DFT results

| compound | space group | system | functional | remark | result |
|---|---|---|---|---|---|
| monoclinic Pb<sub>3</sub>SSe<sub>2</sub>SnTe | C2/m | - | PBEsol | - | formation energy -0.45 eV per atom |
| orthorhombic Co<sub>2</sub>Fe<sub>5</sub>Mn(0 1 0) surface | Cmm2 | 3.9 Å thick film | HSE06 | doubtful: it includes the strain energy of another functional's geometry | surface formation energy 2.37 J/m2 |